First-principles data

Calculations on ZrSnS2Se2 (space group Cm) (+1.5% biaxial strain in the (010) plane) with r2SCANh yield a theoretical smallest direct gap of 0.621 eV. With PET-MAD-S 1.6 (machine-learned potential), we obtain for Sr2Zn3Al5 (space group P-4m2) a volume of 21.0 Å³ per atom. Calculations on MgCu2SiSSe3 (space group Cm) ((001)-plane biaxial strain: +1.6%, cell clamped out of plane) with WC yield a mean electron mass of 0.15 electron masses. Calculations on CuNiAl12 (space group R-3) (-1% strain applied along the [11-20] axis) with r2SCAN yield a theoretical band gap of 0.00 eV. Calculations on La2Pd6In (space group P-3m1) with PBEsol yield a lowest optical phonon at the zone centre (negative if imaginary) of 76.14 cm⁻¹. With optB88-vdW, we obtain for ordered Ta2.5Nb2.5Mn (space group Pmm2) (Pmm2-ordered, unlike-pair fraction 34%) (remark: doubtful: it includes the strain energy of another functional's geometry) an energy relative to the Pmmm order of -3.422 meV/atom. With HSE06, we obtain for Mn2Hg2STe3 (space group R3m) (remark: not the ground state) a largest spin moment on one atom of 4.507 μB. With PBEsol, we obtain for TlMgSbBr6 (space group P-31m) (remark: doubtful: it relaxed to a cell whose proportions differ from the given one's by over 8%) a bulk modulus of 9 GPa.